First-principles data

orthorhombic Ti5Si2Sb2 in Cmce was studied in r²SCAN, where its intensity reflection coefficient at 450 nm equals 44 %, its intensity reflection coefficient at 550 nm equals 43 %, its intensity reflection coefficient at 633 nm equals 46 % and its intensity reflection coefficient at 650 nm equals 47 %.